[HSE06] interstitial O near the interface of amorphous Al2O3 on amorphous InGaZn4O7, 5.7 Å into the amorphous InGaZn4O7 from interface 1, bonded to 1 Ga + 2 Zn at charge +1, bonded to 3 Ga at charge -2 (remark: one site in one model; the defect moves or rebonds away from this site): net spin moment (charge state +1) = 1 μB, length of the O atom's shortest bond, to Ga (charge state +1) = 1.791 Å, intrinsic atomic orbital (IAO) charge of the O atom (charge state +1) = -1.12 e, largest Hirshfeld spin of one atom, on O (charge state +1) = 0.48 μB
[HSE06] substrate-free 1L 2H-MoS2 with one Mn adatom (remark: may be a broken-symmetry spin state; such sites, shapes and spins missed their lab check): net spin moment (charge 0) = 5 μB
[HSE06] V_O with 2 La replacing 2 adjacent Hf near the a-HfO2/a-SiO2 interface, 2.7 Å into the amorphous HfO2 from interface 1 (remark: one site in one model): net spin moment (charge state -1) = 1 μB, largest Hirshfeld spin of one atom, on Hf (charge state -1) = 0.28 μB
[HSE06] N on O's site with added H near the interface of amorphous Al2O3 on β-Ga2O3(-201), 5.9 Å into the β-Ga2O3 from interface 1 (remark: one site in one model; its depth differs with its charge): net spin moment (charge state 0) = 0.00 μB
[HSE06] N vacancy close to the GaN(0001)/HfO2 interface, 1.5 Å into the GaN from interface 1, the Ga face, (0001), of GaN against HfO2, at a site bonded to 4 Ga (remark: one site in one model): net spin moment (charge state -1) = 0.00 μB, shortest distance across the vacancy, Ga-Ga (charge state -1) = 2.72 Å
[RPBE-D3(0) on r²SCAN+rVV10 geometries] one Cl atom on a free-standing hexagonal BN monolayer with one N atom and its three nearest neighbours removed and each of the 6 pore-edge atoms saturated by one H, at the transition state for passing through: net spin moment = 1 μB
[HSE06] WS2 (2H, freestanding monolayer, 2% biaxial tension) with Ta in place of one W atom (remark: such sites, shapes and spins missed their lab check): net spin moment (charge -1) = 0.0 μB, distance from the Ta atom to its nearest neighbour, S (charge -1) = 2.45 Å, Bader charge of the Ta atom (charge -1) = 1.88 e
[HSE06] H interstitial near the SiO2/4H-SiC(1-100) interface, 5.6 Å into the amorphous SiO2 from interface 2, bonded to 1 O at charge +1, bonded to 1 O at charge -1 (remark: one site in one model; the H stays a proton, with its electrons on the stack's own atoms): net spin moment (charge state 0) = 1 μB, length of the H atom's shortest bond, to O (charge state 0) = 0.959 Å, intrinsic atomic orbital (IAO) charge of the H atom (charge state 0) = 0.41 e, largest Hirshfeld spin of one atom, on Si (charge state 0) = 0.61 μB